DFT results

NH3* → NH2* + H* on acac-precovered Rh(111) (1.3 acac/nm²), 1.57 nm² cell, acac: acetylacetonate by rev-vdW-DF2 => length of the breaking N-H bond in the transition state 1.68 Å, imaginary frequency of the transition state (magnitude, rigid slab) 879 cm⁻¹, net QTAIM charge on the adsorbate in the transition state -0.13 e, ΔE_ZPE‡ for the forward reaction -0.26 eV
Mo(NH2)F* → Mo(NH)F* + H* on the Mo/N-terminated β-Mo2N(001) surface by rev-vdW-DF2 (remark: the program warned about an electronic state) => length of the breaking N-H bond in the transition state 1.42 Å, imaginary frequency of the transition state (magnitude, rigid slab) 1327 cm⁻¹, net QTAIM charge on the adsorbate in the transition state -0.71 e, ΔE_ZPE‡ for the forward reaction -0.20 eV
the reaction CH2NH2* → CH2NH* + H* on Co/Si-terminated CoSi2(110) by rev-vdW-DF2 => length of the breaking N-H bond in the transition state 1.49 Å, imaginary frequency of the transition state (magnitude, rigid slab) 1259 cm⁻¹, net QTAIM charge on the adsorbate in the transition state -1.07 e, ΔE_ZPE‡ for the forward reaction -0.23 eV
elementary reaction NH3* + I* → NH2* + HI* on ε-TaN(10-11) with N termination by rev-vdW-DF2 => length of the breaking N-H bond in the transition state 1.67 Å, length of the forming H-I bond in the transition state 1.77 Å, imaginary frequency of the transition state (magnitude, rigid slab) 528 cm⁻¹, net QTAIM charge on the adsorbate in the transition state -0.56 e, ΔE_ZPE‡ for the forward reaction -0.21 eV
*NH3 → *NH2 + *H on Mo(110) predosed with bromine to 3.6 atoms nm⁻², 1.12 nm² cell by rev-vdW-DF2 => length of the breaking N-H bond in the transition state 1.33 Å, imaginary frequency of the transition state (magnitude, rigid slab) 1274 cm⁻¹, net QTAIM charge on the adsorbate in the transition state -0.30 e, ΔE_ZPE‡ for the forward reaction -0.18 eV
surface decomposition of HN(CH3)2* to N(CH3)2* + H* on the Si termination of tetragonal-phase WSi2(112) by rev-vdW-DF2 => length of the breaking N-H bond in the transition state 1.53 Å, imaginary frequency of the transition state (magnitude, rigid slab) 1091 cm⁻¹, net QTAIM charge on the adsorbate in the transition state -0.63 e, ΔE_ZPE‡ for the forward reaction -0.23 eV
the reaction Ti(CH3CH(CH3)O)(NH3)* → Ti(CH3CH(CH3)OH)(NH2)* on N/Ti-terminated TiN(100) by rev-vdW-DF2 (remark: a reactant or product has no intact minimum) => length of the breaking N-H bond in the transition state 1.39 Å, length of the forming O-H bond in the transition state 1.19 Å, imaginary frequency of the transition state (magnitude, rigid slab) 1057 cm⁻¹, net QTAIM charge on the adsorbate in the transition state 0.35 e, ΔE_ZPE‡ for the forward reaction -0.10 eV
the reaction CNH* → CN* + H* on Si-terminated Mo5Si3(110) by rev-vdW-DF2 => length of the breaking N-H bond in the transition state 1.41 Å, imaginary frequency of the transition state (magnitude, rigid slab) 1104 cm⁻¹, net QTAIM charge on the adsorbate in the transition state -0.81 e, ΔE_ZPE‡ for the forward reaction -0.17 eV
NH3* + F* → NH2* + HF* over the Ni-terminated δ-Ni2Si (100) surface (cell axes b < a < c) by rev-vdW-DF2 => length of the breaking N-H bond in the transition state 2.50 Å, length of the forming H-F bond in the transition state 0.94 Å, imaginary frequency of the transition state (magnitude, rigid slab) 264 cm⁻¹, net QTAIM charge on the adsorbate in the transition state -0.66 e, ΔE_ZPE‡ for the forward reaction -0.09 eV
elementary step CH3NH* → CH3N* + H* at the Al/Sc-terminated (111) surface of Al3Sc by rev-vdW-DF2 => length of the breaking N-H bond in the transition state 1.35 Å, imaginary frequency of the transition state (magnitude, rigid slab) 1326 cm⁻¹, net QTAIM charge on the adsorbate in the transition state -1.45 e, ΔE_ZPE‡ for the forward reaction -0.18 eV
conversion of adsorbed Hf(NH3)Cl4 to adsorbed Hf(HCl)(NH2)Cl3 on the Hf/N-terminated HfN(100) surface by rev-vdW-DF2 (remark: the program warned about an electronic state) => length of the breaking N-H bond in the transition state 2.12 Å, length of the forming Cl-H bond in the transition state 1.32 Å, imaginary frequency of the transition state (magnitude, rigid slab) 68 cm⁻¹, net QTAIM charge on the adsorbate in the transition state -0.86 e, ΔE_ZPE‡ for the forward reaction -0.16 eV
cleavage of hydrogen from surface-bound CH2NH2, with CH2NH and H both staying adsorbed, on C54-TiSi2(111) terminated by silicon by rev-vdW-DF2 => length of the breaking N-H bond in the transition state 1.40 Å, imaginary frequency of the transition state (magnitude, rigid slab) 1202 cm⁻¹, net QTAIM charge on the adsorbate in the transition state -1.15 e, ΔE_ZPE‡ for the forward reaction -0.18 eV
reaction NH* → H* + N* on Si-terminated ZrSi2(021) (axes c < a < b) by rev-vdW-DF2 => length of the breaking N-H bond in the transition state 1.50 Å, imaginary frequency of the transition state (magnitude, rigid slab) 1424 cm⁻¹, net QTAIM charge on the adsorbate in the transition state -1.66 e, ΔE_ZPE‡ for the forward reaction -0.17 eV
the reaction NH* + O* → OH* + N* on Al-terminated Al3Ta(110) by rev-vdW-DF2 => length of the breaking N-H bond in the transition state 1.53 Å, length of the forming H-O bond in the transition state 1.12 Å, imaginary frequency of the transition state (magnitude, rigid slab) 662 cm⁻¹, net QTAIM charge on the adsorbate in the transition state -3.03 e, ΔE_ZPE‡ for the forward reaction -0.12 eV
the reaction CH2NH* → CH2N* + H* on Ni/Si-terminated NiSi(010) (axes b < a < c) by rev-vdW-DF2 => length of the breaking N-H bond in the transition state 1.49 Å, imaginary frequency of the transition state (magnitude, rigid slab) 1509 cm⁻¹, net QTAIM charge on the adsorbate in the transition state -1.50 e, ΔE_ZPE‡ for the forward reaction -0.22 eV
elementary step NH* → H* + N* on NH/Ir(111) (5.8 NH nm⁻² preadsorbed), 1.03 nm² cell by rev-vdW-DF2 (remark: the layer rearranges into a higher form than its reference, and a lower one may exist) => length of the breaking N-H bond in the transition state 1.42 Å, imaginary frequency of the transition state (magnitude, rigid slab) 1150 cm⁻¹, net QTAIM charge on the adsorbate in the transition state -0.62 e, ΔE_ZPE‡ for the forward reaction -0.16 eV
the reaction CHNH* → HCN* + H* on Si-terminated TiSi(210) (axes b < c < a) by rev-vdW-DF2 => length of the breaking N-H bond in the transition state 1.46 Å, imaginary frequency of the transition state (magnitude, rigid slab) 1307 cm⁻¹, net QTAIM charge on the adsorbate in the transition state -1.88 e, ΔE_ZPE‡ for the forward reaction -0.22 eV
dissociation of adsorbed NH2N into adsorbed NHN and H on Ni(111) by rev-vdW-DF2 => length of the breaking N-H bond in the transition state 1.43 Å, imaginary frequency of the transition state (magnitude, rigid slab) 1317 cm⁻¹, net QTAIM charge on the adsorbate in the transition state -0.57 e, ΔE_ZPE‡ for the forward reaction -0.20 eV
dissociation of adsorbed CNH into adsorbed CN and adsorbed H on the Ru/Si-terminated (110) surface of CsCl-type RuSi by rev-vdW-DF2 => length of the breaking N-H bond in the transition state 1.53 Å, imaginary frequency of the transition state (magnitude, rigid slab) 917 cm⁻¹, net QTAIM charge on the adsorbate in the transition state -0.41 e, ΔE_ZPE‡ for the forward reaction -0.17 eV
elementary step CH3CH(CH3)NHCCH* → CH3CH(CH3)NCCH* + H* at the Co/Si-terminated (100) surface of CoSi by rev-vdW-DF2 => length of the breaking N-H bond in the transition state 1.56 Å, imaginary frequency of the transition state (magnitude, rigid slab) 897 cm⁻¹, net QTAIM charge on the adsorbate in the transition state -0.84 e, ΔE_ZPE‡ for the forward reaction -0.23 eV
elementary step CNH* → CN* + H* at the Al/Ir-terminated (110) surface of IrAl by rev-vdW-DF2 => length of the breaking N-H bond in the transition state 1.26 Å, imaginary frequency of the transition state (magnitude, rigid slab) 1200 cm⁻¹, net QTAIM charge on the adsorbate in the transition state -0.47 e, ΔE_ZPE‡ for the forward reaction -0.15 eV
dissociation of adsorbed NH2NH into adsorbed NH2N and H on Cu(111) by rev-vdW-DF2 => length of the breaking N-H bond in the transition state 1.52 Å, imaginary frequency of the transition state (magnitude, rigid slab) 843 cm⁻¹, net QTAIM charge on the adsorbate in the transition state -0.47 e, ΔE_ZPE‡ for the forward reaction -0.26 eV
dissociation of adsorbed (CH3)3CNH2 into adsorbed (CH3)3CNH and H on W(110) by rev-vdW-DF2 => length of the breaking N-H bond in the transition state 1.34 Å, imaginary frequency of the transition state (magnitude, rigid slab) 1291 cm⁻¹, net QTAIM charge on the adsorbate in the transition state -0.32 e, ΔE_ZPE‡ for the forward reaction -0.19 eV
formation of NH2* and H* from NH3* on the Ru(0001) slab with Cp preadsorbed at a surface density of 1.3 nm⁻², 1.59 nm² cell by rev-vdW-DF2 => length of the breaking N-H bond in the transition state 1.55 Å, imaginary frequency of the transition state (magnitude, rigid slab) 1152 cm⁻¹, net QTAIM charge on the adsorbate in the transition state -0.28 e, ΔE_ZPE‡ for the forward reaction -0.25 eV